Calculated properties

At the rVV10 level, Mo4TeSSe6 (space group Cm) shows an incompressibility of 49 GPa.

At the HSE12s level, trigonal Sn2TiZrC4 (space group P3m1, trigonal) shows a volume per atom of 15.2 Å³ per atom.

At the PET-MAD-S 1.6 (machine-learned potential) level, ZnY3N (space group Pm-3m) shows a G_H of 53.48 GPa, an aggregate Young's modulus Y (VRH) of 130.2 GPa, a second-order elastic constant C11 of 151.5 GPa, a second-order elastic constant C12 of 39.58 GPa, a second-order elastic constant C44 of 51.87 GPa and a Poisson's ratio from the Hill-averaged bulk and shear moduli of 0.218.

According to BLYP, tetragonal Ru2LaSiAs (space group I4mm, tetragonal) has a volume per atom of 19.7 Å³ per atom.

According to DFT (LDA), rhombohedral SiSbTe3 (space group R-3, rhombohedral) has a hole eff. mass (directional harmonic avg.) of 0.264 m₀.

At the PET-OMAD-S (machine-learned potential) level, thortveitite-type scandium digermanate shows a volume per atom of 12.4 Å³ per atom.

According to DFT-HSE06, tetragonal In2Pb2O5 (space group P4/mmm, tetragonal) has a calculated band gap of 1.92 eV.

According to PET-OMat-S+D3(BJ) (machine-learned potential), rhombohedral AlAuS2 (space group R-3m, rhombohedral) has a G_H of 20.75 GPa, an aggregate Young's modulus Y (VRH) of 57.72 GPa, a second-order elastic constant C11 of 120.3 GPa, a second-order elastic constant C12 of 42.23 GPa, a second-order elastic constant C13 of 53.67 GPa and a second-order elastic constant C33 of 336.7 GPa.

At the vdW-DF-cx level, tetragonal CuSrO2 (+2.25% [110]/[001] shear strain) shows a lowest optical-branch frequency at the BZ center (negative for an imaginary mode) of 142.5 1/cm.

At the MACE-MPA-0+D3(BJ) (machine-learned potential) level, monoclinic CaSrBa2C4O12 (space group Pm, monoclinic) shows a heat of formation of -2.49 eV/atom.

At the PET-OMAD-S (machine-learned potential) level, LaAuGa6 (space group P4/mmm) shows a G_H of 15.56 GPa, an aggregate Young's modulus Y (VRH) of 43.58 GPa, a second-order elastic constant C11 of 80.86 GPa, a second-order elastic constant C12 of 75.38 GPa, a second-order elastic constant C13 of 59.33 GPa and a second-order elastic constant C33 of 108.1 GPa.

At the DFT (LDA) level, Sc3ZnS (space group Pm-3m) (remark: without LO-TO splitting) shows a maximum zone-center phonon frequency (no LO-TO splitting) of 558 1/cm.